Calculated properties

Task: estimate the r²SCAN+U result for As7 Cu3 Na1 O32 S1 Sr8 in P1, no. 1 (remark: the magnetic order is undecided).
Answer: largest atomic moment 0.71 μB, magnetisation 0.01 T and lead of parallel spins over the best other order -6 meV per magnetic atom

Task: estimate the r2SCAN meta-GGA result for As7 Hf3 Ni1 in Pnma, no. 62.
Answer: volume 18 Å³ per atom

Q: What does r2SCAN meta-GGA give for La1 Pd3 Se4 in Pm-3n, no. 223?
A: The volume is 22 Å³ per atom.

Q: What does r2SCAN meta-GGA give for Ti2CrOs3 in P-3m1?
A: The volume is 14 Å³ per atom.

Q: What does r2SCAN meta-GGA give for the (001) surface of CaIrZn in Cmcm?
A: The surface energy is 1.1 J/m².

Q: What does r2SCAN meta-GGA give for Cs3Rh2Se4 in C2/c?
A: The largest atomic moment is 0.25 μB, the magnetisation is 0.00 T and the lead of parallel spins over the best other order is -5 meV per magnetic atom.

Q: What does r2SCAN meta-GGA give for Co9 S4 in I4/m, no. 87?
A: The formation energy is -0.2 eV per atom.

Q: What does r2SCAN meta-GGA give for Hf3Zr4TaC4N4 in I4/mmm?
A: The net magnetic moment is 0.0 μB per atom.

Q: What does r2SCAN meta-GGA give for Au6 Ta8 W7 in Fmmm, no. 69?
A: The net magnetic moment is 0.0 μB per atom.

Task: estimate the r2SCAN meta-GGA result for P4 Pa3 in I-43d, no. 220.
Answer: shear modulus 65 GPa and Young's modulus 168 GPa

Q: What does r²SCAN+rVV10, for its lowest face give for Dy1 Na1 O2 in C2/c, no. 15 (remark: 4f levels left out)?
A: The surface energy is 0.99 J/m² and the ionisation energy of the face is 4.44 eV.

Q: What does r2SCAN meta-GGA give for a (013)-oriented Mn2 Ni5 O8 surface in Immm, no. 71 (remark: may be polar)?
A: The surface energy is 1.5 J/m².

Task: estimate the RPBE result for the (01-12) facet of keithconnite (Pd$_{20}$Te$_7$).
Answer: adsorption energy of H by RPBE -0.43 eV

Task: estimate the r2SCAN meta-GGA result for Hg1 In32 S31 Sn8 in P1, no. 1.
Answer: formation energy -0.6 eV per atom

Q: What does r2SCAN meta-GGA give for a (310)-oriented tetragonal TlInTe$_2$ surface?
A: The surface energy is 0.2 J/m².

Q: What does HSE06 hybrid DFT give for Ag1 Cu1 Mg1 Si1 Te4 in I-4, no. 82?
A: The theoretical band gap is 1.7 eV.